We ran LDA on orthorhombic MnFe3PdCo5 [Pmm2] (remark: doubtful: it includes the strain energy of another functional's geometry) and found that its ΔEf is 0.1 eV per atom.